DFT results

TaHg$_{2}$OF$_{5}$ (space group No. 38) was studied in r2SCAN+D4, where its calculated band gap equals 3.21 eV.